First-principles data

compound, system, functional, remark, result
Al2O3-on-silicon system with (001) substrate orientation, "Si atom (bonded to 1 H at 1.51 Å, 1 O at 1.67 Å and 2 Si at 2.35 to 2.37 Å; bonded to the added H; 0.5 Å into the Si from the interface) at an O vacancy with added 2 H (charge 0; 0.2 Å into the Si from the interface) in a stack", HSE06 ΔSCF, atoms' shifts narrowly missed their lab check; one small model of the interface; includes a wider rearrangement of the stack; the frozen core made Si's shifts 12% too large in test molecules, Si 2p BE shift vs. the same atom without the defect -1.21 eV
monoclinic HfO2(001) on amorphous SiO2, Si atom (bonded to 3 O at 1.65 to 1.66 Å and 1 Si at 2.42 Å; 1.4 Å from the defect's centre; 5.2 Å into the amorphous SiO2 from the interface) at an O vacancy (charge 0; 6.2 Å into the amorphous SiO2 from the interface) in a stack, PBEsol ΔSCF on HSE06 geometries, atoms' shifts narrowly missed their lab check; one small model of the interface; the frozen core made Si's shifts 12% too large in test molecules, "Si 2p BE shift vs. the same atom without the defect -0.63 eV; Si 2p binding-energy shift excluding final-state screening, vs. the same atom with no defect -0.20 eV; final-state relaxation contribution to the Si 2p BE shift vs. the same atom with no defect -0.43 eV"